Computed values

rhombohedral TiSi3O8 in R3m, +3.38% shear, axes [0001] and [1-100]; LDA (remark: doubtful: the differences between the cells may be largely numerical noise or rounding); conduction-band effective mass 4.38 m_0